Computed values

Crystal	Symmetry	System	Theory	Remark	Result
single Ag adatom on Al(111) with both in-plane lattice constants reduced by 3%	-	-	PBEsol	not checked against measurements	lowest hopping diffusion barrier 0.058 eV
formation of C2H5* and I* from CH3CH2I* on the Ir(111) slab with Cp preadsorbed at a surface density of 1.9 nm⁻²	-	lateral cell area: 1.61 nm²	optB88-vdW//rev-vdW-DF2	not checked against measurements; the layer has a lower arrangement that the search missed	reaction energy relative to isolated adsorbed species, without coadsorbate interactions -1.27 eV
a shorted capacitor of wurtzite Al0.86B0.14N (0001) between Ti(0001) electrodes	-	8 cation planes thick, ordered alloy with zigzag chains of the rarer cation, hcp Ti strained to fit the film, single domain, planes counted from the interface that the polarization points away from	r²SCAN+rVV10	not checked against measurements; an electrode reconstructed; an interface reacted	out-of-plane polar offset Δz(cation–anion) at cation plane 7 0.56 Å; out-of-plane polar offset Δz(cation–anion) at cation plane 8 -0.38 Å
bare α-Al2O3(1-102)	-	intact adsorbed acetic acid, coverage 0.82 per nm²	r²SCAN on r²SCAN+rVV10 geometries	at best metastable, as a reacted form is lower	vacuum level with the adsorbate relative to that of the adsorbate-free surface -0.21 eV
the third intermediate in the aqueous cleavage of the Si-O bond of SiF3-OHf(OH)3 (a cluster model of a silicate of Hf) by OH⁻	-	3 further explicit waters, etchant at 1 mol/L, associative path; at this point: adduct	ωB97M-V/SMD//B3LYP-D4	-	WBI of the Si–O bond to the leaving group 0.44; IAO charge on the central Si atom 1.93 e; IAO-derived partial atomic charge on the O being displaced -0.83 e
wurtzite InN	P63mc	La on In's site, neutral, 1e20 defects/cm³, averaged over directions	PBEsol (partly with r²SCAN force constants) + T-matrix and Boltzmann transport	the same calculation in r2SCAN missed its lab check; the host's gap nearly or wholly closes in this functional	κ_L reduction at 300 K 42 %; increase in inverse thermal conductivity at 300 K 6.5 m K/kW
the gas-phase oxygen transfer Pt(CH2CHCH2)2 + N2O → PtO(CH2CHCH2)2 + N2	-	-	PW6B95-D3(BJ)//ωB97X-D3(BJ)	the same calculation in ωB97M-V missed its lab check on transition metals' reaction enthalpies; a species has a lower, rearranged form	enthalpy change of the reaction at 298 K 19.6 kJ/mol
(CH3)2NNH2* dissociating to CH3N(CH2)NH2* + H* on Rh(111) at 2.5 Me-amd/nm²	-	1.57 nm² cell, Me-amd: N,N'-dimethylacetamidinate	optB88-vdW//rev-vdW-DF2	the same calculation in rev-vdW-DF2 missed its lab check on clean surfaces' barriers; the clean surface's cell may differ in width	transition-state energy relative to that on the clean surface, both referenced to the gas phase 0.53 eV
6-layer stack of BN in Ab Bc Ab Bc Ca Bc stacking	-	anion positions in capital letters, lowest atomic plane first	rev-vdW-DF2	not checked against measurements	vdW gap d_vdW between layers 1 and 2 from the bottom (atomic plane to atomic plane) 3.272 Å; vdW gap d_vdW between layers 2 and 3 from the bottom (atomic plane to atomic plane) 3.258 Å; vdW gap d_vdW between layers 3 and 4 from the bottom (atomic plane to atomic plane) 3.257 Å; vdW gap d_vdW between layers 4 and 5 from the bottom (atomic plane to atomic plane) 3.261 Å; vdW gap d_vdW between layers 5 and 6 from the bottom (atomic plane to atomic plane) 3.272 Å
a-Nb2O5	-	reaction Nb-O + H2S → Nb-SH + H-O of one molecule with one Nb-O bond, one site chosen for a low-lying TS, d(Nb–O) = 2.01 Å, ∠Nb–O–Nb = 151°, 5 O on the attacked Nb, 2 Nb on the leaving O	PBE0-D3(BJ) on r²SCAN+rVV10 geometries	barely checked against measurements; a learned potential made the glass; other bonds change too; probably about 0.2 eV too low, to judge by coupled cluster on molecules; the search is unsure in glasses with a metal; the attacked bond doesn't fully break	E_TS (vs. free gas + empty glass) 0.14 eV; E_a (from the molecule's lowest state next to the bond) 0.46 eV
β-Si3N4(0001) with 6.0 NH2 and 6.0 NH per nm²	-	band of the Si-N stretch of NH2 bonded to Hf and Si (one mode per cell) at the reacting site after the step N-H* + Hf(NMe2)4 → N-Hf(NMe2)3* + HNMe2, 1.5 nm² cell	PBEsol	not checked against measurements; the product may have lower forms	per-cell infrared absorption intensity for light polarized normal to the surface 57 km/mol
Nb-doped MgZnO2 (Pmc2₁), 6.25% Nb_Zn, 1.3×10²¹ cm⁻³	-	non-SOC calculation, ordered alloy host at its undoped r2SCAN lattice constants, periodic neutral impurity array	TASK on r²SCAN geometries	the same calculation in HSE06 missed its lab check	theoretical ΔE_g (undoped host, same electron density, jellium background) -0.095 eV; absorption-edge upshift ΔE (undoped host + jellium, same electron concentration n) 0.948 eV; conductivity effective mass of the undoped host with an equal electron concentration in jellium 0.512 m_e; bare plasma energy of the jellium-doped host at the same electron density 1.89 eV